Calculated properties

[DD-r2SCAN + one-dimensional multiphonon theory with HSE06 coupling] β-Si3N4 [P63/m], Zn on Si's site, net spin 2 μB at charge 0 and 1 μB at charge -1 (remark: from an extrapolated curve; near or past the s-wave limit, so it only shows fast capture; such values missed their lab check badly, and real capture can be far faster): σp (direct multiphonon, 300 K, q = -1) = 6.5e-13 cm²
[DD-r2SCAN + one-dimensional multiphonon theory with HSE06 coupling] Si, Nᵢ-Sb_Si pair, total spin moment of 0 μB in the +2 charge state and 1 μB in the +1 charge state (remark: such values missed their lab check badly, and real capture can be far faster): σp (direct multiphonon, 300 K, q = +1) = 1e-16 cm²
[DD-r2SCAN + one-dimensional multiphonon theory with HSE06 coupling] α-Al₂O₃, point defect Hᵢ, total spin moment of 0 μB in the +1 charge state and 1 μB in the 0 charge state (remark: one charge is never the lowest (negative U); one vibration describes it poorly; from an extrapolated curve; other routes probably dominate; such values missed their lab check badly, and real capture can be far faster): direct NMP electron capture cross section, 300 K, charge state +1 = 1.1e-15 cm²
[HSE06 + one-dimensional multiphonon theory] zinc-blende SiGe [F-43m], N on Si's site, an ordered alloy, net spin 1 μB at charge 0 and 0 μB at charge -1, in a metastable form at charge -1 (remark: the same atoms are lower as another defect; other routes probably dominate; such values missed their lab check badly, and real capture can be far faster): direct NMP electron capture cross section, 300 K, charge state 0 = 5.1e-17 cm², direct NMP electron capture cross section, 150 K, charge state 0 = 1.6e-17 cm², direct NMP electron capture cross section, 450 K, charge state 0 = 1.3e-16 cm², direct multiphonon rate coefficient for electron capture at T = 300 K into the defect with initial charge q = 0 = 1e-09 cm³/s, Ea of the electron capture cross section around 300 K, defect initially in charge state 0 = 0.05 eV
[DD-r2SCAN + one-dimensional multiphonon theory with HSE06 coupling] GaN, point defect K_Ga, total spin moment of 1 μB in the -1 charge state and 0 μB in the -2 charge state (remark: from an extrapolated curve; other routes probably dominate; such values missed their lab check badly, and real capture can be far faster): σp (direct multiphonon, 300 K, q = -2) = 9.8e-20 cm²
[HISS + one-dimensional multiphonon theory with HSE06 coupling] ZnGaInO₄ [P2/m], point defect S_O, with an ordered cation distribution, O site with local environment 2 Ga + 2 Zn, mean neighbour distance 2.03 Å, net spin moment 1 μB when the charge is +1 and 0 μB when it is 0, in a metastable geometry when it is 0 (remark: one charge is never the lowest (negative U); other routes probably dominate; depends on where the coupling is taken; such values missed their lab check badly, and real capture can be far faster): direct NMP electron capture cross section, 300 K, charge state +1 = 6.5e-24 cm²
[r2SCAN + one-dimensional multiphonon theory with HSE06 coupling] alpha-quartz SiO₂, V_O-B_Si pair, total spin moment of 0 μB in the +1 charge state and 1 μB in the 0 charge state, with a metastable structure in the +1 charge state (remark: the carrier changes its orbital on the way; one vibration describes it poorly; such values missed their lab check badly, and real capture can be far faster): σp (direct multiphonon, 300 K, q = 0) = 5.2e-18 cm²
[r2SCAN + one-dimensional multiphonon theory with HSE06 coupling] 4H-SiC, point defect Mo_Si, quasi-cubic Si site, spin moment 2 μB in charge state 0 and 3 μB in charge state -1 (remark: the spin is unsure; one charge would lose its carrier to a band; depends on where the coupling is taken; such values missed their lab check badly, and real capture can be far faster): direct NMP electron capture cross section, 300 K, charge state 0 = 2e-17 cm²
[HISS + one-dimensional multiphonon theory with HSE06 coupling] monoclinic ZrO2 [P21/c], Te on O's site, on the O site with 4 Zr neighbours at a mean 2.21 Å, net spin 0 μB at charge +4 and 1 μB at charge +3 (remark: it has rearranged away from the named sites; one charge is never the lowest (negative U); an unsure charge correction; other routes probably dominate; such values missed their lab check badly, and real capture can be far faster): direct NMP electron capture cross section, 300 K, charge state +4 = 2e-16 cm²
[DD-r2SCAN + one-dimensional multiphonon theory with HSE06 coupling] baddeleyite-type HfO₂, point defect Cᵢ, total spin moment of 0 μB in the +2 charge state and 1 μB in the +1 charge state (remark: the host also self-traps holes; depends on where the coupling is taken; such values missed their lab check badly, and real capture can be far faster): σp (direct multiphonon, 300 K, q = +1) = 2.4e-24 cm²
[r2SCAN + one-dimensional multiphonon theory with HSE06 coupling] AlN, point defect Ni_Al, total spin moment of 2 μB in the +1 charge state and 3 μB in the 0 charge state (remark: near or past the s-wave limit, so it only shows fast capture; depends on where the coupling is taken; such values missed their lab check badly, and real capture can be far faster): σp (direct multiphonon, 300 K, q = 0) = 5.8e-15 cm²
[DD-r2SCAN + one-dimensional multiphonon theory with HSE06 coupling] InP, point defect Hᵢ, total spin moment of 1 μB in the 0 charge state and 0 μB in the -1 charge state, with a metastable structure in the 0 charge state (remark: one charge is never the lowest (negative U); from an extrapolated curve; other routes probably dominate; such values missed their lab check badly, and real capture can be far faster): σp (direct multiphonon, 300 K, q = -1) = 7.5e-15 cm²
[HISS + one-dimensional multiphonon theory with HSE06 coupling] beta-Ga2O3 [C2/m], interstitial C, net spin 1 μB at charge +1 and 0 μB at charge 0, in a metastable form at charge +1 (remark: one charge is never the lowest (negative U); the host also self-traps holes; such values missed their lab check badly, and real capture can be far faster): σp (direct multiphonon, 300 K, q = 0) = 5.2e-24 cm²
[HSE06 + one-dimensional multiphonon theory] ZnO, point defect Rh_Zn, total spin moment of 1 μB in the +2 charge state and 2 μB in the +1 charge state (remark: other routes probably dominate; such values missed their lab check badly, and real capture can be far faster): direct NMP electron capture cross section, 300 K, charge state +2 = 1.2e-15 cm², direct NMP electron capture cross section, 150 K, charge state +2 = 8.5e-16 cm², direct NMP electron capture cross section, 450 K, charge state +2 = 1.7e-15 cm², direct multiphonon rate coefficient for electron capture at T = 300 K into the defect with initial charge q = +2 = 2.7e-08 cm³/s, Ea of the electron capture cross section around 300 K, defect initially in charge state +2 = 0.02 eV
[DD-r2SCAN + one-dimensional multiphonon theory with HSE06 coupling] cubic In₂O₃, point defect Al_In, indium site having 6 oxygen neighbours, mean distance 2.19 Å, excess of spin-up over spin-down worth 1 μB at charge +1 and 0 μB at charge 0, charge 0 relaxed to a metastable form (remark: the host also self-traps holes; from an extrapolated curve; such values missed their lab check badly, and real capture can be far faster): σp (direct multiphonon, 300 K, q = 0) = 7.4e-15 cm²
[HSE06 + one-dimensional multiphonon theory] HfZrO4 [Pc], Co on Hf's site, net spin 2 μB at charge +1 and 3 μB at charge 0, in a metastable form at charge 0 (remark: the same atoms are lower as another defect; the carrier changes its orbital on the way; a real capture probably passes through an excited state; the host also self-traps holes; from an extrapolated curve; such values missed their lab check badly, and real capture can be far faster): σp (direct multiphonon, 300 K, q = 0) = 9.3e-16 cm², σp (direct multiphonon, 150 K, q = 0) = 7.8e-16 cm², σp (direct multiphonon, 450 K, q = 0) = 9.9e-16 cm², hole trapping coefficient at 300 K via direct multiphonon emission, trap charge state 0 prior to capture = 6.8e-09 cm³/s, Ea of the hole-capture cross-section σp(T) around 300 K (initial charge state q = 0) = 0.01 eV